{"formula": "amorphous phase of InGaZnO₄ (3 K/ps quench)", "case": "O atom (neighbours Ga at 1.84 Å (which has 4 O), Ga at 1.86 Å (4 O), In at 2.19 Å (5 O)), defect-free quenched configuration #2, spectral broadening 1 eV, measured ZnO peak used as the energy calibration standard", "xc": "r²SCAN with a full core hole", "remark": "such values missed their lab check; a learned potential made the glass", "leading-edge position of the O K-edge XAS at σ_abs = 0.25 Mb [eV]": 532.40, "centroid energy of the O K-edge absorption spectrum between 528 and 548 eV [eV]": 538.58, "oxygen K-edge absorption peak energy (1st of 3 peaks) [eV]": 534.3, "energy position of oxygen K-edge XANES peak 2 of 3 [eV]": 544.5, "oxygen K-edge NEXAFS peak position (3rd peak out of 3) [eV]": 547.2}